Simulation summary

non-crystalline InGaZnO4, O atom (bonded to 2 Ga and 1 Zn; 3.24 Å from the defect) at an O vacancy holding one H (charge +1; as H on metal; the missing O was bonded to 1 In, 1 Ga and 2 Zn; nearest metals Ga at 1.9 Å, In at 2.3 Å, Zn at 2.6 Å, Zn at 3.1 Å and In at 3.6 Å)
functional: DFT-r2SCAN
remark: such values missed their lab check; a learned potential made the glass; includes a lasting rearrangement of the glass
C_Q(¹⁷O): 5.77 MHz
η (EFG): 0.18